{"compound": "amorphous Ga-Zn oxide (Ga:Zn = 1:1)", "system": "Zn atom (bonded to 4 O at 1.88 to 2.11 Å), defect-free, quenched sample 7", "method": "r2SCAN with semicore states", "remark": "such values missed their lab check; a learned potential made the glass", "quadrupole coupling C_Q of ⁶⁷Zn [MHz]": 23.4}
{"compound": "non-crystalline In–Ga–Zn oxide with [In]:[Ga]:[Zn] = 1:1:4", "system": "Zn atom (bonded to 5 O; 2.59 Å from the defect) at interstitial H (charge -1; as a hydroxyl; nearest metals Zn at 2.3 Å, Zn at 2.5 Å, Zn at 2.5 Å, Zn at 2.6 Å and Zn at 2.9 Å)", "method": "r2SCAN", "remark": "such values missed their lab check; a learned potential made the glass; metals trap two of the electrons, and in HSE06 such forms are almost never as stable as charge +1; includes a lasting rearrangement of the glass", "quadrupole coupling C_Q of ⁶⁷Zn [MHz]": 14.8, "field-gradient asymmetry η": 0.25}
{"compound": "amorphous In-Ga-Zn oxide (In:Ga:Zn = 1:1:2)", "system": "Zn atom (bonded to 4 O; 2.99 Å from the defect) at interstitial H (charge -1; as a hydroxyl; nearest metals Zn at 2.2 Å, In at 2.4 Å, Zn at 2.4 Å, Zn at 2.7 Å and Zn at 3.0 Å)", "method": "r2SCAN", "remark": "such values missed their lab check; a learned potential made the glass; it may ionize in a larger cell; metals trap two of the electrons, and in HSE06 such forms are almost never as stable as charge +1; the sign means little, as η is near 1", "quadrupole coupling C_Q of ⁶⁷Zn [MHz]": 20.6, "field-gradient asymmetry η": 0.91}
{"compound": "indium zinc oxide (amorphous, 1 In per 3 Zn)", "system": "Zn atom (bonded to 4 O; 3.35 Å from the defect) at interstitial H (charge -1; as a hydroxyl; nearest metals Zn at 2.2 Å, Zn at 2.4 Å, Zn at 2.5 Å, Zn at 2.5 Å and Zn at 2.6 Å)", "method": "LAK on r2SCAN geometries", "remark": "such values missed their lab check; a learned potential made the glass; it may ionize in a larger cell; metals trap two of the electrons, and in HSE06 such forms are almost never as stable as charge +1", "quadrupole coupling C_Q of ⁶⁷Zn [MHz]": 13.9}
{"compound": "amorphous In-Ga-Zn oxide (In:Ga:Zn = 1:3:6)", "system": "Zn atom (bonded to 4 O; 2.81 Å from the defect) at an O vacancy holding two H (charge 0; as two H on metals; the missing O was bonded to 1 Ga and 3 Zn; nearest metals Ga at 1.6 Å, Zn at 2.1 Å, Zn at 2.2 Å, Zn at 2.7 Å and Zn at 3.4 Å)", "method": "r2SCAN", "remark": "such values missed their lab check; a learned potential made the glass", "quadrupole coupling C_Q of ⁶⁷Zn [MHz]": 10.8, "field-gradient asymmetry η": 0.81}
{"compound": "indium zinc oxide (amorphous, 1 In per 5 Zn)", "system": "Zn atom (bonded to 4 O at 1.94 to 2.06 Å), melt-quench model no. 3, without defects", "method": "r2SCAN with semicore states", "remark": "such values missed their lab check; a learned potential made the glass", "quadrupole coupling C_Q of ⁶⁷Zn [MHz]": 20.2}
{"compound": "gallium zinc oxide (amorphous, 1 Ga per 5 Zn)", "system": "Zn atom (bonded to 4 O at 1.94 to 2.06 Å) (the higher in coupling of 2 such), melt-quench model no. 4, without defects", "method": "LAK on r2SCAN geometries", "remark": "such values missed their lab check; a learned potential made the glass; the sign means little, as η is near 1", "quadrupole coupling C_Q of ⁶⁷Zn [MHz]": 17.3}
{"compound": "non-crystalline In–Ga–Zn oxide with [In]:[Ga]:[Zn] = 2:1:2", "system": "Zn atom (bonded to 4 O; 3.71 Å from the defect) at an O vacancy holding one H (charge +1; as H on metal; the missing O was bonded to 3 In and 1 Zn; nearest metals In at 1.8 Å, Zn at 2.0 Å, In at 2.2 Å, Ga at 3.5 Å and Zn at 3.7 Å)", "method": "r2SCAN", "remark": "such values missed their lab check; a learned potential made the glass; includes a lasting rearrangement of the glass", "quadrupole coupling C_Q of ⁶⁷Zn [MHz]": 24.8, "field-gradient asymmetry η": 0.14}
{"compound": "non-crystalline In–Ga–Zn oxide with [In]:[Ga]:[Zn] = 1:3:2", "system": "Zn atom (bonded to 4 O; to 5 O without the defect; 3.29 Å from the defect) at an O vacancy holding one H (charge +1; as H on metal; the missing O was bonded to 2 Ga and 1 Zn; nearest metals Ga at 1.8 Å, Zn at 2.0 Å, Ga at 2.8 Å, Zn at 3.3 Å and Ga at 3.5 Å)", "method": "r2SCAN", "remark": "such values missed their lab check; a learned potential made the glass; includes a lasting rearrangement of the glass", "quadrupole coupling C_Q of ⁶⁷Zn [MHz]": -40.8, "field-gradient asymmetry η": 0.50}
{"compound": "gallium zinc oxide (amorphous, 2 Ga per 1 Zn)", "system": "Zn atom (bonded to 4 O; 3.39 Å from the defect) at an O vacancy holding one H (charge +1; as H on metal; the missing O was bonded to 2 Ga and 1 Zn; nearest metals Ga at 1.6 Å, Zn at 1.9 Å, Ga at 2.1 Å, Zn at 3.4 Å and Zn at 3.7 Å)", "method": "HSE06 on r2SCAN geometries", "remark": "such values missed their lab check; a learned potential made the glass", "quadrupole coupling C_Q of ⁶⁷Zn [MHz]": 38.8}
{"compound": "non-crystalline In–Ga–Zn oxide with [In]:[Ga]:[Zn] = 3:2:1", "system": "Zn atom (bonded to 4 O at 1.93 to 2.16 Å), melt-quench model no. 6, without defects", "method": "LAK on r2SCAN geometries", "remark": "such values missed their lab check; a learned potential made the glass", "quadrupole coupling C_Q of ⁶⁷Zn [MHz]": 30.2}
{"compound": "non-crystalline In–Ga–Zn oxide with [In]:[Ga]:[Zn] = 10:1:1", "system": "Zn atom (bonded to 5 O; to 4 O without the defect; 3.51 Å from the defect) at an O vacancy holding one H (charge -1; as H on metal; the missing O was bonded to 2 In and 1 Ga; nearest metals In at 1.6 Å, In at 2.1 Å, Ga at 2.4 Å, Zn at 3.6 Å and In at 3.9 Å)", "method": "HSE06 on r2SCAN geometries", "remark": "such values missed their lab check; a learned potential made the glass; it may ionize in a larger cell; metals trap two of the electrons, and in HSE06 such forms are almost never as stable as charge +1", "quadrupole coupling C_Q of ⁶⁷Zn [MHz]": 16.9}
{"compound": "amorphous Ga-Zn oxide (Ga:Zn = 1:2)", "system": "Zn atom (bonded to 3 O at 1.85 to 2.00 Å), defect-free, quenched sample 4", "method": "r2SCAN with semicore states", "remark": "such values missed their lab check; a learned potential made the glass", "quadrupole coupling C_Q of ⁶⁷Zn [MHz]": 53.4}
{"compound": "amorphous In-Zn oxide (In:Zn = 2:1)", "system": "Zn atom (bonded to 4 O; 3.53 Å from the defect) at an O vacancy holding one H (charge -1; as H on metal; the missing O was bonded to 3 In and 1 Zn; nearest metals In at 1.9 Å, In at 2.1 Å, In at 2.6 Å, Zn at 2.7 Å and In at 2.9 Å)", "method": "LAK on r2SCAN geometries", "remark": "such values missed their lab check; a learned potential made the glass; it may ionize in a larger cell; metals trap two of the electrons, and in HSE06 such forms are almost never as stable as charge +1", "quadrupole coupling C_Q of ⁶⁷Zn [MHz]": 43.9}
{"compound": "non-crystalline In–Ga–Zn oxide with [In]:[Ga]:[Zn] = 2:1:3", "system": "Zn atom (bonded to 4 O; to 5 O without the defect; 2.40 Å from the defect) at an O vacancy (charge +2; the missing O was bonded to 1 In, 1 Ga and 2 Zn; nearest metals Zn at 2.2 Å, Ga at 2.3 Å, Zn at 2.4 Å, In at 2.6 Å and Zn at 3.4 Å)", "method": "r2SCAN", "remark": "such values missed their lab check; a learned potential made the glass", "quadrupole coupling C_Q of ⁶⁷Zn [MHz]": 35.5, "field-gradient asymmetry η": 0.51}
{"compound": "non-crystalline In–Ga–Zn oxide with [In]:[Ga]:[Zn] = 1:2:1", "system": "Zn atom (bonded to 4 O; 3.59 Å from the defect) at an O vacancy (charge +2; the missing O was bonded to 2 Ga and 1 Zn; nearest metals Ga at 2.5 Å, Zn at 2.7 Å, Ga at 2.7 Å, Ga at 2.9 Å and Ga at 3.1 Å)", "method": "r2SCAN", "remark": "such values missed their lab check; a learned potential made the glass", "quadrupole coupling C_Q of ⁶⁷Zn [MHz]": -35.7, "field-gradient asymmetry η": 0.20}